Simulation summary

## Bi$_2$Te$_3$ (dibismuth tritelluride) (R$\bar{3}$m), nanosheet, 1-layer
DFT-LDA results
E$_{vac}$ − E$_{CBM}$: 4.4 eV
experiment: Bi2Te3 (R-3m): electron affinity = 5.2 eV

## LiNH$_2$O$_3$ (P2$_1$/c), nanosheet, number of layers: 2
optB88-vdW results
E$_{vac}$ − E$_{CBM}$: 3.3 eV

## Mg$_2$BeCd$_2$Te$_5$ (R3m), arsenic at the tellurium position (AsTe) (site 2 of 5), 6.67% As substitution
HSE06+D3(BJ) results
calculated largest energy gap near the Fermi level: 1.930 eV
calculated energy gap between occupied and unoccupied states: 0.000 eV

## ordered Sn$_{0.5}$Ge$_{0.5}$HfO$_3$, nanosheet
PBEsol+SOC results
remark: doubtful
valence band maximum below the vacuum level: 5.9 eV